First-principles data

formula  space group  case  functional  remark  result
gaseous Sn(nBu)Cl3⁺  -  doublet, cation of: butyltrichlorotin  ωB97X-D3(BJ)  -  zero-point energy 3.389 eV
dried amorphous SiO2, with strained, exposed Si and 1.4 free OH per nm²  -  C atom (bonded to H, N and C, and to Si of the surface) of intact adsorbed pyrrole, coverage 0.69 per nm²  r2SCAN+rVV10  one small patch, and a learned potential made the glass; the surface is metastable, as it has a lower form  bond length C-H 1.09 Å; bond length C-N 1.43 Å; bond length C-C 1.44 Å; bond length C-Si (to the surface) 2.05 Å; height above the adsorbate-free surface's top heavy atom 0.4 Å
Cl_Nb in NbSi2(10-12) (Si-terminated, site depth 3.3 Å)  -  structural relaxation displaces chlorine from the site  r2SCAN+rVV10 on rescaled rev-vdW-DF2 geometries  the same calculation in rev-vdW-DF2 missed its lab check on pure metals; a host atom moved far off its site; metastable, as a structure with a displaced host atom lies lower  substitution energy (Cl taken from gaseous HCl minus ½ H2, Nb returned to solid Nb) 5.58 eV; segregation energy (from the like site 4.1 Å deep, negative if this site is favored) -0.48 eV
cubic Ag  Fm-3m  freestanding 0.44 nm (110) film, d = 3 ML, current parallel to [001], T = 300 K  RPBE on rescaled r2SCAN geometries  not checked against measurements  ballistic conductance per width (Fermi level shifted by -0.2 eV) 4.83 G₀/nm; ballistic conductance per width (Fermi level shifted by -0.1 eV) 4.94 G₀/nm; ballistic conductance per width (Fermi level shifted by +0.1 eV) 5.07 G₀/nm; ballistic conductance per width (Fermi level shifted by +0.2 eV) 5.13 G₀/nm
F_ad on free-standing ML SnO  -  -  HSE06  such sites, shapes and spins missed their lab check  net spin moment (charge +1) 0.0 μB; distance from the F atom to its nearest neighbour, Sn (charge +1) 1.91 Å; height of the F atom above the sheet's outer atomic plane (charge +1) 1.39 Å; Bader charge of the F atom (charge +1) -0.74 e; net spin moment (charge 0) 1 μB; distance from the F atom to its nearest neighbour, Sn (charge 0) 2.06 Å
amorphous indium zinc oxide with an atomic In:Zn ratio of 1:1  -  Zn atom (bonded to 4 O; 3.92 Å from the defect) at interstitial H (charge -1; as a hydroxyl; nearest metals In at 2.3 Å, In at 2.7 Å, Zn at 2.8 Å, In at 2.8 Å and Zn at 3.0 Å)  LAK on r2SCAN geometries  such values missed their lab check; a learned potential made the glass; it may ionize in a larger cell; metals trap two of the electrons, and in HSE06 such forms are almost never as stable as charge +1; includes a lasting rearrangement of the glass  quadrupole coupling C_Q of ⁶⁷Zn -28.8 MHz
ScAl7N8  Cm  Ta on Al's site, an ordered alloy, on the 2a site with 4 N neighbours at a mean 1.91 Å, with the pure elements as reservoirs  HSE06  a hybrid suits this metal reservoir poorly; not checked against measurements  formation energy with Fermi level in mid gap 1.82 eV; most stable charge with Fermi level in mid gap 2 e; formation energy with Fermi level at valence band top (charge +2) -3.56 eV; formation energy with Fermi level at valence band top (charge +1) -0.27 eV; formation energy with Fermi level at valence band top (charge 0) 3.66 eV; formation energy with Fermi level at valence band top (charge -1) 8.33 eV
Mg + Cl system (two neutral atoms in free space)  -  lowest state found, a positive value means Cl is the positive end of the dipole  scalar-relativistic r2SCAN  -  dipole moment (0.125 Å apart) 3.02 D; dipole moment (0.15 Å apart) 3.08 D; dipole moment (0.2 Å apart) 3.30 D; dipole moment (0.25 Å apart) 3.58 D; dipole moment (0.3 Å apart) -0.60 D; dipole moment (0.35 Å apart) 1.33 D